When the reaction SiH2Cl* + H* → SiH2* + HCl(g) (elimination from an adsorbed fragment; the group's Cl leaves with the other site's H, and its Si atom bonds to that site) at two bonded surface atoms (Si-SiH2Cl and Si-H) on H-terminated Si(110) except at the reaction site (1.25 nm² cell) is calculated with RPBE//r2SCAN+rVV10 (remark: not checked against measurements; a lower path may exist), the ΔE‡ is 2.68 eV and the reverse barrier from the adsorbed products is 0.58 eV.
We ran rev-vdW-DF2//r2SCAN+rVV10 on the reaction toluidine → C7H8N* + H* (by N-H scission, opening one of the surface's Si-O bonds; toluidine = p-toluidine) on amorphous SiO2 with 4.1 OH per nm² (1.45 nm² cell) (remark: r2SCAN+rVV10 missed its lab check on barriers; one patch of a glass that a learned potential made; the slab has a lower form) and found that its ETS − EIS, with the adsorbed state as initial state (IS) is 1.41 eV and its transition-state energy relative to the separated reactants is 0.31 eV.